compound & space group & theory & result \\
\hline
Nb$_3$O$_5$F$_4$ & #1 & r2SCAN+rVV10 & mass density 3.94 g/cm³; E$_{hull}$ (compound itself excluded from the hull) 15 meV per atom; E$_{coh}$ 6.30 eV atom⁻¹; N(E$_F$) 0.29 per eV per atom \\
TaCu3Po4 & P-42m & DFT (r2SCAN) & mass density 8.69 g/cm³; E$_{hull}$ (compound itself excluded from the hull) 58 meV per atom; E$_{coh}$ 3.55 eV atom⁻¹ \\